DFT results

With ωB97M-V//ωB97X-D3(BJ), we obtain for the gas-phase ion-pair formation e⁻ + InMe2(vinyl) → InMe(vinyl)⁺ + CH3⁻ + e⁻ (remark: not checked against measurements) a thermochemical onset at 0 K of 8.59 eV.
Calculations on the gas-phase ion-pair formation e⁻ + GeCp2 → GeCp⁺ + Cp⁻ + e⁻ with r2SCAN-D4//ωB97X-D3(BJ) (remark: not checked against measurements) yield a thermochemical onset at 0 K of 6.08 eV.
Calculations on the gas-phase ion-pair formation e⁻ + InMe(OH) → In(OH)⁺ + CH3⁻ + e⁻ with B2GP-PLYP-D3(BJ)//ωB97X-D3(BJ) (remark: not checked against measurements) yield a thermochemical onset at 0 K of 9.75 eV.
Calculations on dissociative electron attachment to gas-phase CrOF3 yielding F⁻ and CrOF2 with ωB97M-V//ωB97X-D3(BJ) (remark: not checked against measurements) yield a thermochemical onset at 0 K of 0.07 eV.
Calculations on the gas-phase dissociative electron attachment e⁻ + i-C4H10 → iPr + CH3⁻ (parent molecule: isobutane) with B2GP-PLYP-D3(BJ)//ωB97X-D3(BJ) (remark: not checked against measurements) yield a thermochemical onset at 0 K of 3.63 eV.
Calculations on the gas-phase ion-pair formation e⁻ + ZnMeCl → ZnCl⁻ + CH3⁺ + e⁻ with r2SCAN-D4//ωB97X-D3(BJ) (remark: not checked against measurements) yield a thermochemical onset at 0 K of 11.11 eV.
With PBE0-D3(BJ)//ωB97X-D3(BJ), we obtain for the gas-phase dissociative electron attachment e⁻ + Al(iPr)Cl2 → Al(iPr)Cl + Cl⁻ (remark: not checked against measurements) a thermochemical onset at 0 K of 1.41 eV.
Calculations on dissociative electron attachment to gas-phase NHBr yielding Br⁻ and NH with PBE0-D3(BJ)//ωB97X-D3(BJ) (remark: not checked against measurements) yield a thermochemical onset at 0 K of -1.02 eV.
With ωB97M-V//ωB97X-D3(BJ), we obtain for the gas-phase dissociative ionization e⁻ + ZnEt2(AsH3) → ZnEt2 + AsH3⁺ + 2 e⁻ (remark: not checked against measurements) a thermochemical onset at 0 K of 9.81 eV.
With r2SCAN-D4//ωB97X-D3(BJ), we obtain for the gas-phase ion-pair formation e⁻ + ZrCl3(NHMe) → ZrCl2(NHMe)⁺ + Cl⁻ + e⁻ (remark: not checked against measurements) a thermochemical onset at 0 K of 8.33 eV.
With PBE0-D3(BJ)//ωB97X-D3(BJ), we obtain for WF⁻ formation by electron attachment to gas-phase WSF with loss of a neutral sulfur atom (remark: not checked against measurements) a thermochemical onset at 0 K of 4.57 eV.
With PBE0-D3(BJ)//ωB97X-D3(BJ), we obtain for the gas-phase DEA pathway from InCl2(OSiH3) to the fragment anion SiH3O⁻ and its neutral counterpart InCl2 (remark: not checked against measurements) a thermochemical onset at 0 K of 0.40 eV.
With r2SCAN-D4//ωB97X-D3(BJ), we obtain for the gas-phase dissociative ionization e⁻ + ZrMeF → ZrF + CH3⁺ + 2 e⁻ (remark: not checked against measurements; a ground state's spin is unsure) a thermochemical onset at 0 K of 13.12 eV.
With B2GP-PLYP-D3(BJ)//ωB97X-D3(BJ), we obtain for the gas-phase dissociative electron attachment e⁻ + Ir(C5Me5)(CO)2 → Ir(C5Me5)(CO)⁻ + CO (remark: not checked against measurements) a thermochemical onset at 0 K of 1.63 eV.
Calculations on the gas-phase dissociative electron attachment e⁻ + Ge(O)Me2 → GeMe2 + O⁻ with PBE0-D3(BJ)//ωB97X-D3(BJ) (remark: not checked against measurements; a structure keeps a stray imaginary mode) yield a thermochemical onset at 0 K of 3.32 eV.
Calculations on the gas-phase ion-pair formation e⁻ + MoCp(CO) → Mo(CO)⁺ + Cp⁻ + e⁻ with B2GP-PLYP-D3(BJ)//ωB97X-D3(BJ) (remark: not checked against measurements; a ground state's spin is unsure; spin-contaminated) yield a thermochemical onset at 0 K of 8.95 eV.